DFT results

monoclinic Co1 Na2 O4 Ru1 in C2/m, (010) surface, 6.1 Å film by PBE → ⟨dNN⟩ 2.028 Å, slab thickness d between the centres of the outermost atoms 5.213 Å, shortest interatomic contact 1.921 Å
orthorhombic nickel germanide in Pnma, (001) surface, 5.7 Å film by PBEsol → ⟨dNN⟩ 2.316 Å, slab thickness d between the centres of the outermost atoms 4.445 Å, shortest interatomic contact 2.303 Å
B1 scandium phosphide, (001) surface, 15.8 Å film by PBEsol → ⟨dNN⟩ 2.600 Å, slab thickness d between the centres of the outermost atoms 13.30 Å, shortest interatomic contact 2.547 Å
Ti2N in R-3m, (11-20) surface, 7.5 Å film by PBEsol → ⟨dNN⟩ 1.989 Å, slab thickness d between the centres of the outermost atoms 5.911 Å, shortest interatomic contact 1.922 Å
orthorhombic B2 Hf1 V1 in Pmn21, (110) surface, 8.2 Å film by PBEsol → ⟨dNN⟩ 2.019 Å, slab thickness d between the centres of the outermost atoms 7.440 Å, shortest interatomic contact 1.771 Å
monoclinic In4 S2 Se1 Te1 in Cm, nanosheet, 1 layer by PBE+D3(BJ) → ⟨dNN⟩ 2.597 Å, z_max − z_min of the atomic positions 5.665 Å, unit-cell parameter a 4.028 Å, b-axis lattice constant 6.927 Å
hexagonal tungsten disulfide (WS2) in P63/mmc, nanosheet, 1 layer by PBE+D3(BJ) → ⟨dNN⟩ 2.411 Å, z_max − z_min of the atomic positions 3.153 Å, unit-cell parameter a 3.159 Å
monoclinic Al9 Ir2 in P21/c, (001) surface, 13.1 Å film by PBE → ⟨dNN⟩ 2.514 Å, slab thickness d between the centres of the outermost atoms 12.55 Å, shortest interatomic contact 2.432 Å